Formula	Space group	Functional	Result
MnBaGe	P4/nmm, tetragonal	DFT-r2SCAN	principal component of the electric field gradient at the barium site 4.55 ×10²¹ V/m²; EFG asymmetry parameter η at the Ba site 0.00; absolute value of eQV_zz/h at the barium nucleus 26.0 MHz; highest ν_NQR(Ba) 13.0 MHz; principal component of the electric field gradient at the manganese site 1.35 ×10²¹ V/m²; EFG asymmetry parameter η at the Mn site 0.00
Ca4SeS3	P2/c, monoclinic	r²SCAN with spin–orbit coupling	VB split-off energy 0.19 eV; spin splitting of the valence band 0.00 meV; k-linear spin-splitting coefficient of the valence band 0.00 eV Å; conduction-band spin splitting Δc 0.00 meV; spin-splitting coefficient α for conduction electrons 0.00 eV Å
IrMnSe4	P2/m, monoclinic	r²SCAN+rVV10	average Bader charge of Mn 1.12 e; average Bader charge of Ir 0.27 e; average Bader charge of Se -0.35 e
C30H38N4O6S2	P-1, triclinic	r²SCAN+rVV10	average Bader charge of C 0.03 e; average Bader charge of H 0.15 e; average Bader charge of O -1.42 e; average Bader charge of N -1.18 e; average Bader charge of S 3.39 e
Ca4BiNTe	Cmcm	r²SCAN+rVV10	hole mass parallel to the c-axis 0.35 m0; hole effective mass along b 0.39 m0; hole effective mass along a 0.55 m0
Ag2PbRuCl8	P-1	r²SCAN+rVV10	theoretical smallest direct band-gap energy Eg,dir 0.28 eV; bandgap calculated with spin–orbit coupling (SOC) 0.22 eV
InIrSe3	R-3	r²SCAN+rVV10	convex hull distance ΔE_hull 63 meV/atom; cohesive energy 4.13 eV/atom; mass density 7.40 g cm⁻³; formation energy with SOC -0.459 eV/atom
La2Ir3AuSn4	P-4m2	DFT-r2SCAN	per-atom electron population of the occupied La(5d) states 2.1; EF-referenced center of mass of the occupied La 5d partial DOS -2.38 eV; per-atom electron population of the occupied La(4f) states 0.2; EF-referenced center of mass of the occupied La 4f partial DOS -1.67 eV; per-atom electron population of the occupied Ir(5d) states 8.2; EF-referenced center of mass of the occupied Ir 5d partial DOS -2.41 eV
SnCrKSe4	Pm, monoclinic	r²SCAN+rVV10	Néel point 79 K; mean-field estimate of the ordering temperature 190 K; Curie-Weiss temperature θCW 19 K; magnon bandwidth W 54 meV; fastest spin-wave speed 14 km/s
SnPd12Mg3	P4/mmm, tetragonal	DFT-r2SCAN	interband ε2 at 3 eV 10; interband ε2 at 5 eV 4.9
Ir2PbO6	P-31m, trigonal	DFT-r2SCAN	Ir magnetic moment 0.43 μB; O magnetic moment 0.12 μB
NpCrGa2O8	Cmmm, orthorhombic	DFT-r2SCAN	formation energy per atom -2.34 eV/atom